Computed values

r2SCAN run on PbFCl-type CaBrF (space group P4/nmm), (001) face finished: IP = 7.89 eV